Calculated properties

- Tm3GaN (space group Pm-3m): r2SCAN meta-GGA heat of formation -1.19 eV per atom
- NaAg3Al2 (space group P6/mmm): r2SCAN meta-GGA ρ_calc 5.69 g/cm³, energy above the lowest-energy combination of other phases 9 meV per atom, cohesion energy 2.89 eV per atom, total DOS at the Fermi energy 0.28 per eV per atom